r2SCAN+rVV10 predicts that the band of the antisymmetric Hf-N stretch of NH2 bonded to Hf (2 modes per cell) at the reacting site before the step N-H* + N-Hf(NH2)3* → (N)2Hf(NH2)2* + NH3 (earlier: HfCl4 binds at N-H and loses Cl as HCl, then NH3 replaces the grafted group's Cl with NH2, releasing HCl (three times)) on (101̄0) surface of AlN with one NH₂ group bonded to each outermost aluminum and one hydrogen atom to each outermost nitrogen (0.9 nm² per periodic cell) (remark: not checked against measurements; less sure, as it couples to atoms that were held) has a per-cell infrared absorption intensity for light polarized normal to the surface of 9.8 km/mol.

DFT (PBEsol) predicts that the band of the Si-O stretch of OH bonded to Si (mixed with the bend of OH bonded to Si; motion of the slab's own bonds; the lower in wavenumber of 2 such; one mode per cell) at the reacting site before the step Zr-O-H* + HfCl4 → Zr-O-HfCl3* + HCl (earlier: ZrCl4 binds at O-H and loses Cl as HCl, then H2O replaces the grafted group's Cl with OH, releasing HCl (three times)) on hydroxylated (101) face of α-cristobalite SiO₂ with 4.9 OH nm⁻² present as single silanols (1.6 nm² per periodic cell) (remark: not checked against measurements) has a per-cell infrared absorption intensity for light polarized normal to the surface of 2.1 km/mol.

rev-vdW-DF2 predicts that the band of the O-H stretch of OH bonded to two Hf (the higher in wavenumber of 2 such; one mode per cell) at the reacting site before the step O-H* + O-HfCl3* → (O)2HfCl2* + HCl (earlier: HfCl4 binds at O-H and loses Cl as HCl) on HfO₂ (amorphous, surface OH: 6.7 nm⁻²) (1.2 nm² per periodic cell) (remark: not checked against measurements; one small patch, and a learned potential made the glass) has a per-cell infrared absorption intensity for light polarized normal to the surface of 19 km/mol.

r2SCAN+rVV10 gives the band of the bend of GeH bonded to three Ge (2 modes per cell) beside the reacting site before the step GeH4(g) → GeH3* + H* (at two bonded surface atoms (bare Ge and bare Ge)) on Ge(110) surface with all other sites capped by H (1.4 nm² per periodic cell) (remark: not checked against measurements) a per-cell infrared absorption intensity for light polarized normal to the surface of 1.5 km/mol.